Task: estimate the r²SCAN result for ordered Sn0.2Ge0.1Si0.7 [Imm2].
Answer: lattice parameter along the a axis 4.010 Å, lattice parameter b 4.013 Å and c 28.54 Å